First-principles data

dimerized Si(100) (2×1) with a single Br chemisorbed on every dimer atom, one impact of a neutral 15 eV Ar atom, incident along the normal, on a line that passes 0.93 Å from Br 2.1 Å above the top and 0.70 Å from Si at the top, slab at 0 K, depths below the host's highest atom, negative above it | r2SCAN molecular dynamics (remark: one trajectory, not a mean) | increase in potential energy at t = 1.3 fs -0.01 eV | increase in potential energy at t = 8.9 fs 0.04 eV | increase in potential energy at t = 16.6 fs 0.67 eV | increase in potential energy at t = 24.8 fs 4.32 eV | increase in potential energy at t = 33.1 fs 8.44 eV | increase in potential energy at t = 37.8 fs 6.11 eV